Q: What does mBEEF give for Hf2Ti2Ni4SiGe3 (Cm) (remark: doubtful: it includes the strain energy of another functional's geometry)?
A: The energy of mixing ΔE_mix (reference states: HfTiNi₂Si₂ and HfTiNi₂Ge₂, both in space group R3m) is 2.061 meV per atom.